DFT results

Task: estimate the PET-OMat-S (machine-learned potential) result for tetragonal Al3AgEu [I4mm].
Answer: formation energy from the elements -0.34 eV per atom

Q: What does SOGGA give for Ti4CoRh [P4/mmm]?
A: The formation energy from the elements is -0.46 eV per atom.

Q: What does r²SCAN give for trigonal Be6Cd2S5Te3 [P3m1]?
A: The formation energy from the elements is -0.67 eV per atom.

Task: estimate the MS2 result for tetragonal Al2Ba2O5 [P4/mmm] (remark: doubtful: it includes the strain energy of another functional's geometry).
Answer: formation energy from the elements -2.80 eV per atom

Task: estimate the PET-OMat-S (machine-learned potential) result for orthorhombic diindium tritelluride [Fddd].
Answer: formation energy from the elements -0.25 eV per atom
Experiment gives In2Te3 (F-43m) a formation enthalpy of -47 kcal/mol (298 K).

Q: What does rSCAN give for tetragonal La2BaO2 [I4/mmm] (remark: doubtful: it includes the strain energy of another functional's geometry)?
A: The formation energy from the elements is -2.47 eV per atom.

Q: What does PBEsol give for rhombohedral C2Si5 [R3m]?
A: The formation energy from the elements is 0.24 eV per atom.

Q: What does LDA give for PbSnSeTe [Amm2] (remark: doubtful: it includes the strain energy of another functional's geometry)?
A: The formation energy from the elements is -0.34 eV per atom.

Task: estimate the HSE06 result for BaSe2O [P-421m].
Answer: formation energy from the elements -1.11 eV per atom

Q: What does PET-MAD-S 1.6 (machine-learned potential) give for rhombohedral HfBaP2 [R-3m]?
A: The formation energy from the elements is -1.35 eV per atom.

Q: What does HSE06 give for Pb7SnS6Se2 [C2/m]?
A: The formation energy from the elements is -0.53 eV per atom.

Q: What does WC give for orthorhombic FeLa3O6 [Cmc2_1] (remark: doubtful: it includes the strain energy of another functional's geometry)?
A: The formation energy from the elements is -2.95 eV per atom.

Task: estimate the r2SCAN-L result for orthorhombic GaRuLa3 [Fmmm] (remark: doubtful: it includes the strain energy of another functional's geometry).
Answer: formation energy from the elements -0.42 eV per atom

Task: estimate the PBEsol result for monoclinic Cu9Au2PtNi3 [Cm].
Answer: formation energy from the elements 0.08 eV per atom

Q: What does N12 give for rhombohedral sodium hydrogen fluoride [R-3m]?
A: The formation energy from the elements is -2.30 eV per atom.
Experimentally, it has a formation enthalpy of -920.27 kJ/mol (298 K).

Q: What does HSE06 give for tetragonal In3AuSr [I4mm]?
A: The formation energy from the elements is -0.50 eV per atom.

Q: What does r²SCAN give for monoclinic HfZnY2O6 [C2/m]?
A: The formation energy from the elements is -3.38 eV per atom.

Task: estimate the LAK result for monoclinic AlIn3P2Sb2 [Pm] (remark: doubtful: it includes the strain energy of another functional's geometry).
Answer: formation energy from the elements -0.28 eV per atom

Task: estimate the optB88-vdW result for tetragonal PbAlAgTe4 [I-4] (remark: doubtful: it includes the strain energy of another functional's geometry).
Answer: formation energy from the elements -0.19 eV per atom

Q: What does PET-OMat-S (machine-learned potential) give for monoclinic HfTi2CrC2N2 [Cm] (Cm order with 42% unlike pairs)?
A: The formation energy from the elements is -1.06 eV per atom.

Task: estimate the SOGGA result for tetragonal Co2Ti [I4_1/amd] (remark: doubtful: it includes the strain energy of another functional's geometry).
Answer: formation energy from the elements -0.34 eV per atom

Task: estimate the SevenNet-l3i5 (machine-learned potential) result for FeRu2Rh [I-4m2] (remark: not the ground state).
Answer: formation energy from the elements 0.17 eV per atom

Q: What does LDA give for tetragonal In4Y6CdMg [P4/mmm] (remark: doubtful: it includes the strain energy of another functional's geometry)?
A: The formation energy from the elements is -0.50 eV per atom.

Q: What does LDA give for tetragonal NiCoPd2Ge2 [P-4m2] (remark: doubtful: it includes the strain energy of another functional's geometry)?
A: The formation energy from the elements is -0.44 eV per atom.